Computed values

C<sub>6</sub>H<sub>7</sub>NS in Pc, monoclinic; r2SCAN+rVV10; V<sub>zz</sub>(N) 2.75 ×10²¹ V/m²; N-site field-gradient asymmetry parameter 0.19; magnitude of e²qQ/h at the N site 1.36 MHz; N NQR frequency ν<sub>NQR</sub> (highest line) 1.08 MHz; V<sub>zz</sub>(S) 19.9 ×10²¹ V/m²; S-site field-gradient asymmetry parameter 0.21
As3 Bi1 La4 in Pmmm, orthorhombic; r2SCAN+rVV10; V<sub>zz</sub>(Bi) -5.82 ×10²¹ V/m²; Bi-site field-gradient asymmetry parameter 0.76; magnitude of e²qQ/h at the Bi site 59.4 MHz; Bi NQR frequency ν<sub>NQR</sub> (highest line) 9.42 MHz
Ag2 Y13 in P-1, triclinic; r²SCAN; V<sub>zz</sub>(Ag) -3.40 ×10²¹ V/m²; Ag-site field-gradient asymmetry parameter 0.91
C20H13ClN2O3S in P-1; r2SCAN+rVV10; V<sub>zz</sub>(S) -27.3 ×10²¹ V/m²; S-site field-gradient asymmetry parameter 0.61; magnitude of e²qQ/h at the S site 45.9 MHz; S NQR frequency ν<sub>NQR</sub> (highest line) 24.3 MHz; V<sub>zz</sub>(Cl) 35.8 ×10²¹ V/m²; Cl-site field-gradient asymmetry parameter 0.15
Nb1 Ta6 W2 in C2/m, monoclinic; r²SCAN; V<sub>zz</sub>(Nb) -4.48 ×10²¹ V/m²; Nb-site field-gradient asymmetry parameter 0.32; magnitude of e²qQ/h at the Nb site 34.7 MHz; Nb NQR frequency ν<sub>NQR</sub> (highest line) 5.73 MHz; V<sub>zz</sub>(W) -5.19 ×10²¹ V/m²; W-site field-gradient asymmetry parameter 0.33
Cs2CeBr2Cl4 in I4/mmm; r2SCAN+rVV10; V<sub>zz</sub>(Br) 5.74 ×10²¹ V/m²; Br-site field-gradient asymmetry parameter 0.00; magnitude of e²qQ/h at the Br site 42.9 MHz; Br NQR frequency ν<sub>NQR</sub> (highest line) 21.4 MHz; V<sub>zz</sub>(Cl) 1.91 ×10²¹ V/m²; Cl-site field-gradient asymmetry parameter 0.01
C<sub>15</sub>H<sub>23</sub>NO in C2, monoclinic; r2SCAN+rVV10; V<sub>zz</sub>(O) -17.0 ×10²¹ V/m²; O-site field-gradient asymmetry parameter 0.85; magnitude of e²qQ/h at the O site 10.5 MHz; O NQR frequency ν<sub>NQR</sub> (highest line) 2.86 MHz; V<sub>zz</sub>(N) -8.67 ×10²¹ V/m²; N-site field-gradient asymmetry parameter 0.69
Ag1 La1 S3 Sr1 in C2/m, monoclinic; r2SCAN+rVV10; V<sub>zz</sub>(La) 0.98 ×10²¹ V/m²; La-site field-gradient asymmetry parameter 0.36; magnitude of e²qQ/h at the La site 4.88 MHz; La NQR frequency ν<sub>NQR</sub> (highest line) 1.03 MHz
Cu1 K2 N6 O12 Pb1 in Fmmm, orthorhombic; r2SCAN+U; V<sub>zz</sub>(K) -0.49 ×10²¹ V/m²; K-site field-gradient asymmetry parameter 0.62; magnitude of e²qQ/h at the K site 0.721 MHz; K NQR frequency ν<sub>NQR</sub> (highest line) 0.383 MHz; V<sub>zz</sub>(Pb) -9.35 ×10²¹ V/m²; Pb-site field-gradient asymmetry parameter 0.15
N3 Pa1 Sr2 in Fddd, orthorhombic; r²SCAN; V<sub>zz</sub>(Pa) 31.3 ×10²¹ V/m²; Pa-site field-gradient asymmetry parameter 0.09
Ca2 O6 Pu1 in Pnnm, orthorhombic; r²SCAN; V<sub>zz</sub>(Ca) 1.23 ×10²¹ V/m²; Ca-site field-gradient asymmetry parameter 0.45; magnitude of e²qQ/h at the Ca site 1.21 MHz; Ca NQR frequency ν<sub>NQR</sub> (highest line) 0.255 MHz
kesterite Ag<sub>2</sub>ZnSnTe<sub>4</sub>; r2SCAN+rVV10; V<sub>zz</sub>(Zn) -0.034 ×10²¹ V/m²; Zn-site field-gradient asymmetry parameter 0.00; magnitude of e²qQ/h at the Zn site 0.101 MHz; Zn NQR frequency ν<sub>NQR</sub> (highest line) 0.030 MHz; V<sub>zz</sub>(Sn) -0.39 ×10²¹ V/m²; Sn-site field-gradient asymmetry parameter 0.00
Ba1 O1 S1 Sn1 in Pbcm, orthorhombic; r2SCAN+rVV10; V<sub>zz</sub>(O) 5.80 ×10²¹ V/m²; O-site field-gradient asymmetry parameter 0.73; magnitude of e²qQ/h at the O site 3.59 MHz; O NQR frequency ν<sub>NQR</sub> (highest line) 0.994 MHz; V<sub>zz</sub>(S) 8.75 ×10²¹ V/m²; S-site field-gradient asymmetry parameter 0.02
Ti2VNi12Al in P-6m2; r²SCAN; V<sub>zz</sub>(Ti) -0.82 ×10²¹ V/m²; Ti-site field-gradient asymmetry parameter 0.00; magnitude of e²qQ/h at the Ti site 4.91 MHz; Ti NQR frequency ν<sub>NQR</sub> (highest line) 1.05 MHz; V<sub>zz</sub>(V) -1.40 ×10²¹ V/m²; V-site field-gradient asymmetry parameter 0.00
Au4 In1 Pd4 in I4/mmm, tetragonal; r²SCAN; V<sub>zz</sub>(Pd) -3.38 ×10²¹ V/m²; Pd-site field-gradient asymmetry parameter 0.24; magnitude of e²qQ/h at the Pd site 53.9 MHz; Pd NQR frequency ν<sub>NQR</sub> (highest line) 16.0 MHz; V<sub>zz</sub>(In) -3.03 ×10²¹ V/m²; In-site field-gradient asymmetry parameter 0.00
Ca3 Pt7 Zn2 in R-3m, rhombohedral; r²SCAN; V<sub>zz</sub>(Zn) -8.16 ×10²¹ V/m²; Zn-site field-gradient asymmetry parameter 0.00; magnitude of e²qQ/h at the Zn site 24.1 MHz; Zn NQR frequency ν<sub>NQR</sub> (highest line) 7.22 MHz